DFT results

crystal; symmetry; functional; result
Li₂NiCoO₄; P2/m, monoclinic; r2SCAN+U; "elastic shear modulus 61 GPa; tensile modulus 161 GPa"
ScZr₂As₃; P4/nmm, tetragonal; r2SCAN; bulk modulus K 114 GPa